First-principles data

Q: What does r²SCAN+rVV10 give for MoO2Cl2 adsorbed on a full inhibitor layer of aniline (bound by aniline + NH2* → C6H6N* + NH3; 3.8 per nm²), less one molecule per cell, on aminated monoclinic HfO2(001) with 3.8 × 10¹⁴ cm⁻² bridging NH2 and 3.8 × 10¹⁴ cm⁻² bridging OH (1.06 nm² cell) (remark: not checked against measurements; the slab has a lower form)?
A: The molecular E_ads, negative for exothermic adsorption is -1.58 eV.